DFT results

## monoclinic indium gallium zinc oxide InGaZnO4 (P2/m, monoclinic), Zn_In, Ga and Zn ordered in rows, charge -1, on the In site with 6 O at 2.15 to 2.21 Å, atom: In with 6 O at 2.16 to 2.24 Å, 3.2 Å from the defect
PBEsol ΔSCF on r2SCAN geometries results
remark: such values missed their lab check, which had only other elements
In 3d binding energy shift with respect to the corresponding site in the pristine bulk: -0.36 eV
ΔE_B(In 3d) relative to the perfect-crystal In site average: -0.34 eV

## amorphous In-Ga-Zn oxide (In:Ga:Zn = 1:2:1), In atom (with a share of the trapped electrons; neighbours O at 2.14, 2.17, 2.23 and 2.61 Å; nearest metal Zn at 2.66 Å; 2.4 Å from the defect) at interstitial H (charge -1; as a hydroxyl; nearest metals Ga at 2.3 Å, In at 2.4 Å, Ga at 2.6 Å, Zn at 2.6 Å and In at 2.6 Å)
LAK ΔSCF on r2SCAN geometries results
remark: not checked against measurements; a learned potential made the glass; metals trap two of the electrons, and in HSE06 such forms are almost never as stable as charge +1; includes a lasting rearrangement of the glass; without the cell's charged background, about 0.2 eV higher per unit of positive charge
XPS chemical shift ΔE_b of the In 3d level relative to its mean in the defect-free film: -0.43 eV